DFT results

1. ZnBeS2 in Pmc2_1, P-for-S substitution: the study of a defect (r2SCAN, against HSE06's band edges, with one trapped carrier's self-interaction removed) defect formation energy at mid-gap under the most favorable growth conditions 0.54 eV
2. Ca3PbS4 in P21/m, P on S's site: the study of a defect (r2SCAN, against HSE06's band edges, with one trapped carrier's self-interaction removed) defect formation energy at mid-gap under the most favorable growth conditions 0.62 eV
3. MoPo2O7 in P2_1/c, K at an interstitial site: the study of a defect (r2SCAN, against HSE06's band edges, with one trapped carrier's self-interaction removed) defect formation energy at mid-gap under the most favorable growth conditions 2.12 eV, formation energy of interstitial K at mid-gap, referenced to elemental K -1.59 eV
4. ZnBeTe2 in P-4m2, H at an interstitial site: the study of a defect (r2SCAN+rVV10, against HSE06's band edges) defect formation energy at mid-gap under the most favorable growth conditions 1.53 eV
5. ZnIn2SnN4 in I-4, O-for-N substitution: the study of a defect (r2SCAN+rVV10, against HSE06's band edges) defect formation energy at mid-gap under the most favorable growth conditions -0.66 eV
6. ZnGa2GeN4 in Pmn21, Al on Ge's site: the study of a defect (r2SCAN, against HSE06's band edges, with one trapped carrier's self-interaction removed) defect formation energy at mid-gap under the most favorable growth conditions 0.99 eV
7. LiLa2CuO2Te2 in P-4m2, Ca-for-La substitution: the study of a defect (r2SCAN, against HSE06's band edges) defect formation energy at mid-gap under the most favorable growth conditions -0.64 eV
8. MgIn2Se4 in I-4, As-for-Se substitution: the study of a defect (r2SCAN+rVV10, against HSE06's band edges, with one trapped carrier's self-interaction removed) defect formation energy at mid-gap under the most favorable growth conditions 1.21 eV
9. Cs4NbAlAs4 in I222, interstitial H: the study of a defect (r2SCAN+rVV10, against HSE06's band edges) defect formation energy at mid-gap under the most favorable growth conditions 1.47 eV
10. CaYAlTiO6 in Pc, Cu at an interstitial site: the study of a defect (r2SCAN, against HSE06's band edges) defect formation energy at mid-gap under the most favorable growth conditions 4.02 eV, formation energy of interstitial Cu at mid-gap, referenced to elemental Cu 4.02 eV
11. CdIn2SnAs4 in I-42m, H at an interstitial site: the study of a defect (r2SCAN, against HSE06's band edges) defect formation energy at mid-gap under the most favorable growth conditions 1.05 eV
12. RbZn2GaS4 in C2/c, As-for-S substitution: the study of a defect (r2SCAN, against HSE06's band edges) defect formation energy at mid-gap under the most favorable growth conditions 1.06 eV
13. SnI2 in P-3m1, H at an interstitial site: the study of a defect (r2SCAN+rVV10, against HSE06's band edges) defect formation energy at mid-gap under the most favorable growth conditions 1.76 eV, defect formation energy of interstitial hydrogen in the +1 charge state for EF at the top of the valence band 0.95 eV
14. GeAs in C2/m, In-for-Ge substitution: the study of a defect (r2SCAN+rVV10, against HSE06's band edges) defect formation energy at mid-gap under the most favorable growth conditions 0.44 eV
15. Sr2PI in R-3m, Rb-for-Sr substitution: the study of a defect (r2SCAN, against HSE06's band edges, with one trapped carrier's self-interaction removed) defect formation energy at mid-gap under the most favorable growth conditions 1.40 eV
16. Li4Be4Sb3As in I-42m, H at an interstitial site: the study of a defect (r2SCAN, against HSE06's band edges) defect formation energy at mid-gap under the most favorable growth conditions 0.82 eV